| formula | symmetry | system | method | remark | ΔE_sub [eV] |
|---|---|---|---|---|---|
| trigonal VTe2 (vanadium ditelluride) | P-3m1 | platinum-for-vanadium substitution (Pt_{V}), site fraction 1/9 | PET-OMat-S (machine-learned potential) | doubtful: it includes the strain energy of another functional's geometry | -0.4 |
| D022 NbPd3 | I4/mmm | indium-for-niobium substitution (In_{Nb}), site fraction 1/9 | r2SCAN | - | -0.2 |
| δ-tungsten mononitride | - | strontium-for-tungsten substitution (Sr_{W}), site fraction 1/18 | r²SCAN+SOC | doubtful: it includes the strain energy of another functional's geometry | -0.8 |
| Y8CP3S4 | R-3m | Lu substituting for Y (next to 1 C, 2 P and 3 S), 1 in 16 | PBEsol | - | 0.2 |
| BaSrS2O8 | P-3m1 | N substituting for O (1-fold site), 1 in 24 | r²SCAN+D4 | - | 5.4 |
| cubic Y2PdAg | Fm-3m | zinc-for-silver substitution (Zn_{Ag}), site fraction 1/8 | PET-MAD-S 1.6 (machine-learned potential) | - | -0.1 |
| zinc aluminate spinel | Fd-3m | arsenic-for-zinc substitution (As_{Zn}), site fraction 1/4 | r²SCAN+rVV10 | - | 5.4 |
| InGaNAs | Pmc21 | Si substituting for N, 1 in 8 | r2SCAN | - | 2.0 |
| Ag2CdSnSe4 | I-42m | Bi substituting for Se, 1 in 20 | r²SCAN+rVV10 | doubtful: it includes the strain energy of another functional's geometry | 1.6 |
| Au3Cu | Pm-3m | Pb substituting for Au, 1 in 24 | HSE06 | - | 0.6 |
| hexagonal Zr3N2S | P6_3/mmc | carbon-for-sulfur substitution (C_{S}), site fraction 1/6 | r2SCAN | - | 2.6 |
| rhombohedral Zr2WTi2C5 | R3m | phosphorus-for-carbon substitution (P_{C}) (next to 3 Ti and 3 W), site fraction 1/20 | PBEsol | - | 0.1 |
| tetragonal Co2WSi3 | P-4m2 | niobium-for-tungsten substitution (Nb_{W}), site fraction 1/4 | HSE06 | - | -0.8 |
| tetragonal Hf4GeSi | P4/mcc | titanium-for-hafnium substitution (Ti_{Hf}), site fraction 1/16 | optPBE-vdW | doubtful: it includes the strain energy of another functional's geometry | 0.3 |
| hexagonal HfAuIn | P-6m2 | silver-for-gold substitution (Ag_{Au}), site fraction 1/12 | HSE06 | doubtful: it includes the strain energy of another functional's geometry | 0.7 |
| tetragonal CoNiCu3Al5 | P4mm | cadmium-for-aluminum substitution (Cd_{Al}) (site 5 of 5), site fraction 1/20 | PBEsol | - | 1.0 |